compound & symmetry & case & theory & remark & result \\
\hline
monoclinic hafnium dioxide & P2_1/c & Zr_Hf–La_Hf pair, charge 0, spin 1/2, about C1 symmetry, nucleus: Hf with 7 O at 2.02 to 2.29 Å, 3.89 Å from the atom with the most spin & r2SCAN on HSE06 geometries & - & Voronoi spin population of the atom 0.004 electrons \\
rearranged form of amorphous SiO2 with F & - & one impact of a neutral 50 eV Ar atom, incident along the normal, on a line that passes 0.81 Å from F at the top and 1.47 Å from Si 1.3 Å below the top, slab at 0 K, depths below the host's highest atom, negative above it & r2SCAN molecular dynamics & one trajectory, not a mean; a learned potential made the glass & nearest-neighbor distance of the projectile at t = 0.8 fs 3.22 Å; nearest-neighbor distance of the projectile at t = 5 fs 2.59 Å; nearest-neighbor distance of the projectile at t = 9.2 fs 1.99 Å; nearest-neighbor distance of the projectile at t = 13.6 fs 1.52 Å; nearest-neighbor distance of the projectile at t = 16.6 fs 1.45 Å; nearest-neighbor distance of the projectile at t = 18.9 fs 1.57 Å \\
Si(OH)F2-OH + HF + HCl in water, Si-O bond cleavage & - & 3 further explicit waters, etchant at 1 mol/L, its parts already together, associative path & ωB97M-V/SMD//B3LYP-D4 & this method missed its lab check & gas-phase electronic energy component of the Gibbs free energy of activation at 25 °C -47.5 kJ/mol; implicit solvation contribution to the free energy barrier at 25 °C 24.2 kJ/mol; ΔZPE term of the free-energy barrier ΔG‡ at 25 °C 12.3 kJ/mol; thermal enthalpy term ΔH‡_therm of the Gibbs energy of activation at 25 °C -0.8 kJ/mol; entropic component of the activation free energy (−TΔS, 25 °C) 51.5 kJ/mol \\
zinc-blende InP & F-43m & Se on P's site next to a vacancy of P, charge +1, spin 1/2, about C1 symmetry, nucleus: In with 4 P at 2.55 to 2.57 Å, 8.4 Å from the atom with the most spin & HSE & this charge is never the stable one; the isotropic part lacks core polarization & isotropic hyperfine coupling constant a_iso for ¹¹⁵In 110 MHz; anisotropic ¹¹⁵In hyperfine interaction constant b (A∥ = a + 2b) 6.93 MHz \\
elemental silicon (Si) & - & Na_i–C_Si pair, net spin 1 μB at charge 0 and 0 μB at charge -1 & r²SCAN & one charge is never the lowest (negative U); the pair isn't bound at some charges; such barriers missed their lab check, and real ones can be far lower & classical thermal barrier for electron capture from the 1D configuration-coordinate model, starting charge state 0 0.02 eV; activation barrier for capture of an electron at charge 0, Marcus model 0.01 eV; Marcus activation energy for hole capture by the defect in charge state -1 0.19 eV \\
the Σ3 (112)[1-10] symmetric tilt grain boundary in bcc W & - & pulled along its normal at 0 K with the lateral lattice held, 20-site bicrystal 2.7 Å across at its narrowest with boundaries 13 Å apart, 450 eV cutoff & r²SCAN & - & mean lateral stress at the highest normal stress, tension positive 31.2 GPa; shear stress on the boundary plane at the highest normal stress 0.0 GPa \\
hexagonal germanium oxide & - & Si_Ge–F_O pair, charge +1, C1 symmetry, local vibrational mode: the 9th highest of 9, in a phonon gap & r²SCAN & its lab check passed, but had no case like this; may lie within the host's longitudinal optical band & ω_harm 339 cm^-1; harmonic wavenumber for ²⁸Si → ³⁰Si isotopic substitution at the Si atom of the defect 338 cm^-1 \\
NiAl & Pm-3m & randomly placed Ag atoms on Al sites, 6.1 per 100 lattice sites, or 12% of the Al sites, atoms at rest, averaged over directions & r2SCAN + Kubo-Greenwood on PBEsol geometries & - & residual resistivity ρ0 10.5 μΩ-cm; ratio of residual resistivity ρ0 to defect content 1.7 μΩ cm per % of sites \\
surface step Co(CO)4(ads) → Co(CO)3(ads) + CO(ads) on Co/Si-terminated CoSi(100) with a preadsorbed CO coverage of 3.4 nm⁻² & - & 1.17 nm² cell & r2SCAN+rVV10//rev-vdW-DF2 & the same calculation in rev-vdW-DF2 missed its lab check on clean surfaces' barriers; only an estimate, as no saddle converged; the slab's lower magnetic state isn't used; the clean surface's value is doubtful & transition-state destabilization relative to the clean surface, both energies referenced to the gas (positive = less stable) 0.26 eV \\
θ-aluminium oxide & C2/m & Mg_Al–Mg_Al pair, charge 0, spin 1, on the Al site with 6 O at a mean 1.93 Å and the Al site with 6 O at a mean 1.93 Å, about Ci symmetry, nucleus: Al with 6 O at 1.87 to 1.96 Å, 1.96 Å from the atom with the most spin, mean of 2 alike & DD-PBE0 on HSE06 geometries & the isotropic part lacks core polarization & isotropic hyperfine parameter a for ²⁷Al -7.76 MHz; ²⁷Al dipolar hyperfine coupling b (A∥ = a_iso + 2b) 0.58 MHz \\
amorphous InGaO_x (In/Ga = 1/2) & - & O atom (bonded to 1 In and 2 Ga; to 1 In and 3 Ga without the defect; 2.21 Å from the defect) at an O vacancy (charge +2; the missing O was bonded to 1 In and 2 Ga; nearest metals Ga at 2.1 Å, Ga at 2.2 Å, In at 2.9 Å, In at 3.3 Å and Ga at 3.4 Å) & r²SCAN & such values missed their lab check; a learned potential made the glass & oxygen-17 quadrupolar coupling C_Q -3.63 MHz; η (EFG) 0.71 \\
MgZn7Se8 & F-43m & Al_Mg defect, an ordered alloy & DD-RSH-CAM & this method missed its lab check & upper limit of the stable charge-state range 1 e; lower end of the stable charge-state range 0.00 e \\